1. hexagonal Ga3Mg3PdPt2 [P-62m, hexagonal]: r²SCAN width of the hyperbolic frequency range 0.00 eV, average interband dielectric loss factor ε″ over the 800–2500 nm band 46